Calculated properties

Crystal; Symmetry; Case; Method; Remark; E_form [eV/atom]
orthorhombic TaNbC2; Pmm2; -; MACE-MPA-0 (machine-learned potential); -; -0.2
Al2SbAs; Pca21; 2 + 2 superlattice; GGA-PBE; -; -0.3
tetragonal Fe4PdPtNi2; P4/mmm; (1,1) superlattice; PET-OMat-S (machine-learned potential); -; -0.1
rhombohedral InAlO3; R3c; -; r2SCAN+D3(BJ); doubtful: it includes the strain energy of another functional's geometry; -2.6
NiAs-type chromium monotelluride; P63/mmc; -; SevenNet-l3i5 (machine-learned potential); -; -0.1
tetragonal In2NAs; P-4m2; -; GGA-PBEsol; -; 0.1
Ca3La3Pb2; R-3m; 1 + 1 superlattice; AM05; doubtful: it includes the strain energy of another functional's geometry; -0.3
trigonal NbMoCr2Al2C2; P3m1; (1,1) superlattice; GGA-PBE; doubtful: it includes the strain energy of another functional's geometry; -0.2
cubic Ca3Pb; Pm-3m; -; PET-MAD-S 1.6 (machine-learned potential); -; -0.5
orthorhombic TiGeSi; F222; -; PET-OMat-S (machine-learned potential); -; -0.5
monoclinic Sn2Pb2S2SeTe; Pm; (2,2) superlattice; PET-OMAD-S (machine-learned potential); -; -0.4
PbGeSn2S2Se2; P4/mmm; 1 + 1 superlattice; DFT-LDA; -; -0.4